Calculated properties

We ran r2SCAN+U on the (001) facet of Ca$_3$Mo$_2$O$_7$ [Cc] (terminated by 1.5 O (out of 2 O), with Ca beneath and, on the other side, terminated by 0.5 O (out of 2 O), with O, O, 2 Ca, O, 2 Mo, 2 O, Ca, 2 O and O beneath) and found that its average surface energy is 1.28 J/m² and its mean tensile surface stress averaged over in-plane directions is -0.4 N/m.
We ran r2SCAN on the (0001) surface of Zr2InN [R-3m] (ending in Zr over N and, on the other side, ending in In over Zr) and found that its average surface energy is 1.72 J/m² and its mean tensile surface stress averaged over in-plane directions is 1.3 N/m.
When the (101) facet of GaAl$_2$N$_3$ [Cm] (Al$_3$N$_3$-terminated, with Ga$_2$AlN$_3$ beneath and, on the other side, Ga$_2$AlN$_3$-terminated, with Al$_3$N$_3$ beneath) is calculated with r2SCAN, the average surface energy is 2.22 J/m², the position of filled surface states above the valence band edge is 0.36 eV, the energy of the lowest unoccupied surface state below the CBM is 0.72 eV and the mean tensile surface stress averaged over in-plane directions is -1.7 N/m.
When the (111) facet of V$_6$CoGa [Pm-3] (Ga-terminated, with 3 V beneath and, on the other side, terminated by 3 V, with Co beneath) is calculated with r2SCAN, the average surface energy is 2.75 J/m² and the mean tensile surface stress averaged over in-plane directions is 2.4 N/m.
We ran r2SCAN+rVV10 on the (100) facet of In$_2$SbP [P-4m2] (InSb-terminated, with InP beneath and, on the other side, InP-terminated, with InSb beneath) and found that its average surface energy is 0.62 J/m² and its mean tensile surface stress averaged over in-plane directions is 0.4 N/m.
We ran r2SCAN on the (001) facet of Ca$_3$YV$_4$O$_{12}$ [Pm] (terminated by 2 O, with Ca, O, 2 V, O, Ca, 2 O and 2 O beneath and, on the other side, terminated by 2 O, with Ca, O, 2 V and O beneath) and found that its average surface energy is 1.27 J/m² and its mean tensile surface stress averaged over in-plane directions is 0.3 N/m.
When the (10-11) facet of Mg$_5$Ta$_3$N$_8$ [R-3m] (terminated by a half layer of Mg$_2$Ta$_2$, with 4 N beneath) is calculated with r2SCAN, the average surface energy is 2.94 J/m² and the mean tensile surface stress averaged over in-plane directions is -2.3 N/m.
When the (001) surface of Ti3CO2 [Fddd] (ending in Ti2O2 over Ti2CO and, on the other side, ending in Ti2CO over Ti2CO) is calculated with r2SCAN, the average surface energy is 2.30 J/m² and the mean tensile surface stress averaged over in-plane directions is 1.7 N/m.
When the (010) surface of La2Cu3Ga [Fmmm] (ending in LaCu2 over LaCuGa and, on the other side, ending in LaCuGa over LaCu2) is calculated with r2SCAN, the average surface energy is 1.18 J/m² and the mean tensile surface stress averaged over in-plane directions is 0.9 N/m.
We ran r2SCAN on the (102) surface of Sc2NiIrAl4 [Amm2] (ending in Sc over Al) and found that its average surface energy is 1.76 J/m² and its mean tensile surface stress averaged over in-plane directions is 0.8 N/m.
When the (100) surface of PrCo2In [Pmma] (ending in Co over PrCoIn and, on the other side, ending in PrCoIn over Co) is calculated with r2SCAN, the average surface energy is 1.29 J/m² and the mean tensile surface stress averaged over in-plane directions is 1.5 N/m.
When the (210) facet of Ti$_3$AlC$_4$ [Pm-3m] (terminated by a half layer of Ti$_2$C$_2$, with TiAlC$_2$ beneath) is calculated with r2SCAN, the average surface energy is 2.15 J/m² and the mean tensile surface stress averaged over in-plane directions is 2.2 N/m.